First-principles data

AgMg$_2$P$_2$O$_8$ (P$\bar{1}$) was studied in DFT-r2SCAN, where its shear modulus equals 46 GPa and its Young's modulus equals 116 GPa.
Ni2Pd3 (P-3m1) was studied in DFT-r2SCAN, where its net moment equals 0.00 μB/atom.
Within the RPA on formation and cohesion (on r2SCAN's orbitals), PdYGe (Imm2) is found to have a formation energy by the RPA of -1.04 eV per atom and a cohesive energy by the RPA of 4.95 eV per atom.
SnMg$_2$GeP$_4$ (Pc) (light: 450, lifetime: 1, gap: HSE06, bands: semilocal) was studied in HSE06, with r2SCAN's spin-orbit correction, where its computed band gap in the cell equals 2.14 eV.
Sc2Zr (P63/mmc) was studied in DFT-r2SCAN, where its net moment equals 0.31 μB/atom.
Within DFT-HSE06, Ca$_2$Si (Fm$\bar{3}$m) is found to have a computed band gap of 1.01 eV. When Ca2Si (Pnma) is measured, the band gap is 0.9 eV (298 K, from conductivity slope or optical absorption edge, not stated which).
MoTa$_2$C$_2$ (P4/m) was studied in DFT-r2SCAN, where its energy of formation equals -0.49 eV/atom.
Within r2SCAN+U, MoVO$_3$ (R3c) is found to have an energy of formation of -2.20 eV/atom.